At the N12 level, the (110) surface plane of tetragonal Hf-Rh-Co compound Hf3RhCo2 (space group P4/mmm) (8.9 Å film) shows a density of states within about 0.2 eV of the Fermi level of 0.697 states/eV per atom, a spin polarisation near the Fermi level of 4.25 % and a largest spin moment on one atom of 0.617 μB. At the HSE12 level, cubic cobalt nickel arsenide CoNiAs (space group F-43m) shows a density of states within about 0.4 eV of the Fermi level of 0.341 states/eV per atom. At the PBEsol level, Mg6MnO8 (space group Fm-3m) shows a largest spin moment on one atom of 2.566 μB. At the PET-MAD-S 1.6 (machine-learned potential) level, the (100) surface plane of tetragonal Ti-W-Zn compound Ti5WZn2 (space group I4/mmm) (6.8 Å film) shows a surface energy of 2.12 J/m². At the HSE06 level, tetragonal Zr-Co-Al compound Zr2Co2Al (space group P4/mbm) shows a density of states within about 0.4 eV of the Fermi level of 0.583 states/eV per atom. At the r²SCAN level, tetragonal Y-Ti-Co compound YTi2Co2 (space group I4/mmm) shows a lattice constant a of 4.136 Å and a lattice constant c of 9.781 Å. At the rMS-RPBEl level, the neutral Au vacancy (V_Au) (next to 4 Ag and 8 Au) in tetragonal Au-Ag compound Au3Ag2 (space group I4/mmm) (25-atom cell) shows a density of states within about 0.4 eV of the Fermi level of 0.258 states/eV per atom. According to r²SCAN, O substituting for N (next to 2 Ga and 2 In) in In2GaAlN4 (space group Amm2) (6.25% O) has a lattice constant a of 3.327 Å, a lattice constant b of 6.640 Å, a lattice constant c of 9.544 Å, a mean distance from the doped site to its 4 nearest neighbours of 2.112 Å and a change in volume per atom of 0.798 %. According to PBEsol, a neutral Hf-on-Mo antisite in Hf2MoN3 (space group P-6m2) (48-atom cell, from the pure elements) has a formation energy of -4.23 eV. At the HSE06 level, tetragonal CaZn3Ta4N4O8 (space group P-42m) shows a formation energy of -1.72 eV per atom. According to BEEF-vdW, the (001) surface plane of monoclinic molybdenum germanide Mo2Ge3 (space group C2/m) (8.0 Å film) has a work function of 4.76 eV. At the PBEsol level, monoclinic Cu4SiGeTe6 (space group Cm) shows a longitudinal speed of sound in a polycrystal of 3.916 km/s, a transverse speed of sound in a polycrystal of 2.007 km/s and an elastic Debye temperature of 226.6 K. At the PBEsol level, orthorhombic yttrium platinum silicide Y3Pt2Si3 (space group Cmcm) shows a volume of 19.0 Å³ per atom. According to SevenNet-l3i5 (machine-learned potential), hexagonal Nb4AlGeC2 (space group P-6m2) has a volume of 14.7 Å³ per atom. At the r²SCAN+SOC level, hexagonal V-Ir compound VIr3 (space group P63/mmc) shows a formation energy of -0.55 eV per atom. At the r²SCAN+SOC level, the (11-20) surface plane of trigonal rhodium zinc antimonide Rh3Zn2Sb (space group P-3m1) (8.7 Å film) shows a calculated band gap of 0.00 eV. According to r²SCAN, a neutral Ge vacancy in IrGe2 (space group Fm-3m) (24-atom cell, Ge-rich) has a formation energy of 1.37 eV. According to PET-OMat-S+D3(BJ) (machine-learned potential), Ir at the Sc position (Ir_Sc) (site 1 of 2) in rhombohedral yttrium scandium oxide Y3ScO6 (space group R-3) (1 in 4) has a substitution energy of 7.84 eV. At the PBEsol level, Au at the Ru position (Au_Ru) (site 1 of 2) in monoclinic platinum ruthenium nickel germanide PtRu2NiGe4 (space group Pm) (25% Au) shows a calculated gap between filled and empty levels of 0.000 eV. According to HSE06, Pb at the Sn position (Pb_Sn) in tetragonal Ga-Al-Sn compound Ga5AlSn (space group P4/mmm) (1 in 4) (remark: doubtful: it includes the strain energy of another functional's geometry) has a substitution energy of 0.02 eV. At the r²SCAN+rVV10 level, Cr at the Cu position (Cr_Cu) in Zn-kapellasite (H6Cu3ZnO6Cl2) (1 in 6) shows a calculated widest gap near the Fermi level of 1.046 eV and a calculated gap between filled and empty levels of 0.000 eV. According to r²SCAN, P at the N position (P_N) (site 3 of 7) in monoclinic scandium gallium aluminum nitride ScGa3Al3N7 (space group Cm) (1 in 21) (remark: doubtful: the cell isn't fully relaxed) has a substitution energy of 3.12 eV. According to PBEsol, monoclinic yttrium indium sulfide Y4InS2 (space group P21/m) has a density of states within about 0.4 eV of the Fermi level of 0.628 states/eV per atom. At the HSE06 level, a (100) slab of Sr-Pd-In-Sn compound SrPd2InSn (about 9 Å thick (on the ordered crystal's own axes)) shows a work function of 3.76 eV. According to TM, the (010) surface plane of orthorhombic Au-Sn compound Au3Sn2 (space group Fdd2) (10.4 Å film) has a work function of 4.36 eV. At the PET-MAD-S 1.6 (machine-learned potential) level, the (010) surface plane of orthorhombic Sr-Zn-In compound Sr3ZnIn (space group Cmcm) (10.8 Å film) shows a surface energy of 0.34 J/m². According to GW (G0W0@r²SCAN), Rb4Cu3AuO8 (space group Cm) has a calculated band gap of 3.18 eV. At the WC level, GeSiO4 (space group P21/c) shows an electron effective mass of 0.36 electron masses. According to HSE12s, Ti2BN (space group Cmcm) has a calculated band gap of 0.00 eV. At the PBEsol level, tetragonal Ti-Nb-Ga compound TiNb2Ga2 (space group P4/mbm) shows a density of states within about 0.4 eV of the Fermi level of 0.753 states/eV per atom. At the LDA level, Pb at the Sn position (Pb_Sn) in stannite-type Cu2HgSnS4 (1 in 4) (remark: doubtful: it includes the strain energy of another functional's geometry) shows a substitution energy of 0.87 eV. At the HISS level, the (100) surface plane of tetragonal Co-Pd-Ni compound CoPdNi2 (space group I-4m2) (7.1 Å film) (remark: doubtful: the cells may be in different spin or electronic states, so their differences needn't come from the stated change) shows a magnetic moment of 1.00 μB per atom.